Crystal & Symmetry & Case & Functional & Result \\
\hline
IrCo3 & P-6m2 & - & GGA-PBE & electronic density of states near the Fermi level (within about 0.2 eV) 1.211 states/eV per atom; average Fermi velocity 2.673 10⁵ m/s; spin polarization near the Fermi level -4.40 %; largest on-site spin moment 1.735 μB \\
Cs4SnGeBr12 & R-3m & sheared by +2.25% between the [1-100] and [0001] axes & GGA-PBEsol & me* 0.37 m_e \\